Simulation summary

Compound, Case, Functional, Remark, Result
Co-doped monoclinic Hf0.5Zr0.5O2 (P21/c) with Co on 6.25% of cation sites and charge-compensating vacancies on 3.12% of O sites, "relaxed lattice parameters and positions (zero stress), one Hf15Zr15Co2O62 SQS, no configurational averaging", DFT-r2SCAN, not checked against measurements, one third of the trace of the optical dielectric tensor 4.67
polar o-phase of HfO2 (Pca2_1) with Si substituting 3.12% of the cations and 3.12% of the O sites left vacant without charge compensation, "unstressed, a single quasi-random Hf31SiO62 supercell, uniform P reversal in which polar and spacer layers trade places", HSE06 on r2SCAN+rVV10 geometries, -, computed band gap (at the transition state) 2.2 eV
"wurtzite CoO(0001) with 5.7 bridging OH per nm² (a model of cobalt's native oxide) versus methylated amorphous SiO2 (a model of SiOCH), with 2.8 Si-CH3 and 1.4 OH per nm²", "initial uptake of bis(ethylcyclopentadienyl)ruthenium with no inhibitor, precursor partial pressure 10 Pa", transition-state theory on HSE06-D3(BJ)//r2SCAN+rVV10 (no better than guessing on published processes), "r2SCAN+rVV10 missed its lab check on sticking probabilities; first steps on ideal surfaces, not a film's selectivity; one patch of a glass that a learned potential made; the limits are for a further step that takes 1 s or no time; the slab may have a lower form; this approach missed its lab check on selectivity; uptake on SiOCH may be too high; uptake on oxidised Co may be too high", "log₁₀ of uptake rate on oxidized Co over SiOCH (lower limit, 150 °C) 12.6; upper limit of the common logarithm of the ratio of the uptake rate on oxidized cobalt to that on SiOCH at 150 °C 15.9"
"SiF-NH + HF reaction (aq, Si–N cleavage, corner site of the Si4(NH)6 cage model of silicon nitride, other corners bearing H)", "explicit solvation by 3 further H2O, 1 mol dm⁻³ etchant, associative mechanism as an alternative to the lowest route found", PBE0-D3(BJ)/SMD//B3LYP-D4, this method missed its lab check; ωB97M-V's Si-N barriers are far below those from measured etch rates, activation free energy at 25 °C (largest rise from the reactants or any earlier minimum) 44.5 kJ/mol